Calculations on CsCl-type plutonium monosulfide with DFT (PBEsol) yield an elastic Debye temperature of 257.7 K.

With DFT (r2SCAN), we obtain for BaSrCdLaTe4 in P2/m an elastic Debye temperature of 176.8 K.

Calculations on Rb2CdSnTe4 in I-42m with DFT (PBEsol) yield an elastic Debye temperature of 134.4 K.

With DFT (PBEsol), we obtain for NbOF2 in P4/mmm an elastic Debye temperature of 508.9 K.

With DFT (PBEsol), we obtain for Li2MgCdSb2 in P-4m2 (on the lattice of Li2MgCdBi2) an elastic Debye temperature of 259.2 K.

With HSE12s, we obtain for FePdAl2 in P4/mmm an elastic Debye temperature of 551.9 K.

With DFT (r2SCAN), we obtain for CsAuHgSe2 in Cmme (on the lattice of CsAuHgS2) an elastic Debye temperature of 117.9 K.

Calculations on Sc2OsCu in P4/mmm with HSEsol yield an elastic Debye temperature of 341.6 K.

With DFT (PBEsol), we obtain for IrSbTe in Pmn21 (on the lattice of IrAsTe) an elastic Debye temperature of 322.6 K.

With DFT (PBEsol), we obtain for Y3Pt3Sn in Cmcm an elastic Debye temperature of 183.0 K.

With optPBE-vdW, we obtain for NaScAg2Cl6 in R3 (remark: doubtful) an elastic Debye temperature of 196.3 K.

With SevenNet-0 (machine-learned potential), we obtain for CsGaCl3 in Fm-3m an elastic Debye temperature of 191.8 K.

Calculations on SrMg3PbN4 in Cm with DFT (r2SCAN) yield an elastic Debye temperature of 374.4 K.

Calculations on CoMn in Pnma with DFT (PBEsol) yield an elastic Debye temperature of 666.2 K.

With HSEsol, we obtain for Sc2InS in R-3m an elastic Debye temperature of 396.4 K.

With DFT (r2SCAN), we obtain for Lu2C in R-3m (on the lattice of Y2C) an elastic Debye temperature of 228.5 K.